Simulation summary

With HISS, we obtain for an H-containing O vacancy near the interface of Al₂O₃ on an As-terminated In₀.₅Ga₀.₅As(001) surface (5.2 Å into the amorphous Al2O3 from interface 1, the upper As-terminated (001) face of In0.5Ga0.5As against Al2O3) (remark: one site in one model; shallow levels aren't counted) a defect charge q stable over the whole In₀.₅Ga₀.₅As bandgap of 1 e.